Simulation summary

When trigonal La3YLu2O9 [#156] (-1% biaxial strain in the (10-10) plane) is calculated with DFT (r2SCAN), the mean electron effective mass is 2.02 m_e.

When triclinic C6H16Al2Cl4N2 [#2] (at 1 GPa) is calculated with TASK, the mean electron effective mass is 0.90 m_e.

We ran vdW-DF-cx on monoclinic InSnS3 [#12] (on the lattice of InGeS3) and found that its mean electron effective mass is 0.27 m_e.

When Ge-III (+1% biaxial strain in the (001) plane, other dimensions held) is calculated with r²SCAN+rVV10, the mean electron effective mass is 0.09 m_e. In experiments on unstrained Ge (Fd-3m), the electron mass is 0.08 m_e (smallest effective mass).

When MgNa2SnSe4 [I-4] (on the lattice of MgAg2SnSe4) is calculated with DFT (r2SCAN), the mean electron effective mass is 0.33 m_e.

We ran mTASK on orthorhombic BTe [#42] (remark: doubtful) and found that its mean electron effective mass is 0.37 m_e.

We ran DFT-PBEsol on rhombohedral SrCa2In4O9 [#155] and found that its mean electron effective mass is 0.31 m_e.

We ran GLLB-SC on triclinic C4Br4S3 [#2] (remark: doubtful) and found that its mean electron effective mass is 2.00 m_e.

When monoclinic Sc2GeO5 [#15] (-2% uniaxial strain along [010]) is calculated with SG4, the mean electron effective mass is 0.93 m_e.

We ran rev-vdW-DF2 on triclinic SeS [#1] (at 3 GPa) (remark: doubtful: it relaxed to a cell whose proportions differ from the given one's by over 8%) and found that its mean electron effective mass is 0.16 m_e.

We ran DFT-PBEsol on monoclinic CsSiH [#11] and found that its mean electron effective mass is 0.32 m_e.

When monoclinic HfTiO4 [#6] is calculated with DFT-PBEsol (remark: doubtful), the mean electron effective mass is 2.09 m_e.

We ran rSCAN on trigonal ScBiO3 [#164] and found that its mean electron effective mass is 0.56 m_e.

We ran DFT (r2SCAN) on monoclinic Bi2WO6 [#12] and found that its mean electron effective mass is 2.67 m_e.

When trigonal KCdInCl6 [#149] (on the lattice of RbCdInCl6) is calculated with DFT (r2SCAN), the mean electron effective mass is 0.66 m_e.

We ran r²SCAN+rVV10 on Sr4Sn3O10 [I4/mmm] (+2.4% biaxial strain in the (100) plane, other dimensions held) and found that its mean electron effective mass is 0.29 m_e.